Calculations on KHgI (P4/nmm) with r2SCAN with spin-orbit coupling yield a r2SCAN spin splitting at the valence band maximum of 0.000 meV, a r2SCAN-calculated Rashba SOC parameter α of the VB edge of 0.00 eV Å, a CBM spin splitting (r2SCAN) of 0.000 meV, a r2SCAN Rashba coefficient αR at the CBM of 0.00 eV Å and a valley splitting energy at the top of the valence band with the r2SCAN meta-GGA of 0.000 meV.